Computed values

HISS gives the Os_Ga defect in Ga1 P1 (total spin moment of 1 μB in the 0 charge state and 2 μB in the -1 charge state) (remark: the spin is unsure; such values missed their lab check) a vertical photoluminescence energy for electron capture at charge 0 of 0.67 eV, a vertical optical ionization energy, electron to the conduction band, initial charge state -1 of 1.06 eV, an E_em for hole capture at q = -1 (vertical, if radiative) of 1.48 eV and a vertical excitation energy from the VBM to the defect level, initial charge state 0 of 1.87 eV. r2SCAN gives C_Si–Cl_C in 4H-SiC (hexagonal (h) C site and quasicubic (k) Si site, spin moment 1 μB (q = +2) and 0 μB (q = +1), metastable at q = +2) (remark: such energies were too low in their lab check) a vertical photoluminescence energy for electron capture at charge +2 of 0.63 eV, a vertical optical ionization energy, electron to the conduction band, initial charge state +1 of 1.65 eV, an E_em for hole capture at q = +1 (vertical, if radiative) of 0.96 eV and a vertical excitation energy from the VBM to the defect level, initial charge state +2 of 1.98 eV. HISS predicts that the Au_Hf defect in Hf1 O4 Zr1 (Pc) (total spin moment of 1 μB in the 0 charge state and 0 μB in the -1 charge state) (remark: the host also self-traps holes; such values missed their lab check) has an E_em for hole capture at q = -1 (vertical, if radiative) of 0.70 eV and a vertical excitation energy from the VBM to the defect level, initial charge state 0 of 3.19 eV. DD-r²SCAN gives Na on Ga's site in β-Ga2O3 (C2/m) (on the Ga site with 6 O neighbours at a mean 2.00 Å, net spin 1 μB at charge +1 and 0 μB at charge 0) (remark: such values missed their lab check) a vertical photoluminescence energy for electron capture at charge +1 of 2.38 eV and a vertical optical ionization energy, electron to the conduction band, initial charge state 0 of 5.11 eV. DD-r²SCAN gives B on Si's site next to O on N's site in beta-Si3N4 (P63/m) (on the N site with 3 Si neighbours at a mean 1.74 Å, net spin 1 μB at charge -1 and 0 μB at charge -2, in a metastable form at charge -1) (remark: one charge is never the lowest (negative U); the pair isn't bound at some charges; such values missed their lab check) a vertical photoluminescence energy for electron capture at charge -1 of 0.37 eV, a vertical optical ionization energy, electron to the conduction band, initial charge state -2 of 3.98 eV, an E_em for hole capture at q = -2 (vertical, if radiative) of 2.97 eV and a vertical excitation energy from the VBM to the defect level, initial charge state -1 of 6.58 eV. DD-r²SCAN predicts that the Ru_i defect in As1 Ga1 (total spin moment of 1 μB in the +1 charge state and 2 μB in the 0 charge state) (remark: such values missed their lab check) has a vertical photoluminescence energy for electron capture at charge +1 of 0.67 eV, a vertical optical ionization energy, electron to the conduction band, initial charge state 0 of 1.01 eV, an E_em for hole capture at q = 0 (vertical, if radiative) of 0.34 eV and a vertical excitation energy from the VBM to the defect level, initial charge state +1 of 0.68 eV. HISS gives Ti_Hf–H_i in monoclinic HfO2 (P21/c) (total spin moment of 1 μB in the -2 charge state and 2 μB in the -3 charge state) (remark: the pair isn't bound at some charges; the host also self-traps holes; such values missed their lab check) an E_em for hole capture at q = -3 (vertical, if radiative) of 4.95 eV. HISS predicts that Ge_C–Mg_C in cubic diamond (C) (total spin moment of 0 μB in the 0 charge state and 1 μB in the -1 charge state) (remark: it has rearranged away from the named sites; such values missed their lab check) has a vertical photoluminescence energy for electron capture at charge 0 of 0.43 eV, a vertical optical ionization energy, electron to the conduction band, initial charge state -1 of 2.77 eV, an E_em for hole capture at q = -1 (vertical, if radiative) of 3.25 eV and a vertical excitation energy from the VBM to the defect level, initial charge state 0 of 5.58 eV. HSE06 gives the Mn_Al defect in α-Al2O3 (R-3c) (total spin moment of 3 μB in the +1 charge state and 4 μB in the 0 charge state) (remark: such energies were too low in their lab check) a vertical photoluminescence energy for electron capture at charge +1 of 3.91 eV, a vertical optical ionization energy, electron to the conduction band, initial charge state 0 of 6.83 eV, an E_em for hole capture at q = 0 (vertical, if radiative) of 1.28 eV and a vertical excitation energy from the VBM to the defect level, initial charge state +1 of 4.20 eV. r2SCAN predicts that the N_O defect in O4 Si1 Zr1 (I41/amd) (total spin moment of 1 μB in the +4 charge state and 2 μB in the +3 charge state) (remark: it has rearranged away from the named sites; the same atoms are lower as another defect; one charge is never the lowest (negative U); such energies were too low in their lab check) has a vertical photoluminescence energy for electron capture at charge +4 of 2.79 eV and a vertical excitation energy from the VBM to the defect level, initial charge state +4 of 2.45 eV. HSE06 gives the C_O defect in monoclinic ZrO2 (P21/c) (3-fold Zr-coordinated O site, mean distance 2.09 Å, total magnetic moment 2 μB for q = +2 and 1 μB for q = +1, metastable configuration for q = +1) (remark: one charge is never the lowest (negative U); the spin is unsure; the host also self-traps holes; such energies were too low in their lab check) an E_em for hole capture at q = +1 (vertical, if radiative) of 1.97 eV and a vertical excitation energy from the VBM to the defect level, initial charge state +2 of 4.06 eV. HSE06 gives Bi_Si–Ni_i in Si (total spin moment of 0 μB in the +1 charge state and 1 μB in the 0 charge state) (remark: the pair isn't bound at some charges; such energies were too low in their lab check) a vertical photoluminescence energy for electron capture at charge +1 of 0.07 eV, a vertical optical ionization energy, electron to the conduction band, initial charge state 0 of 0.11 eV, an E_em for hole capture at q = 0 (vertical, if radiative) of 1.03 eV and a vertical excitation energy from the VBM to the defect level, initial charge state +1 of 1.07 eV.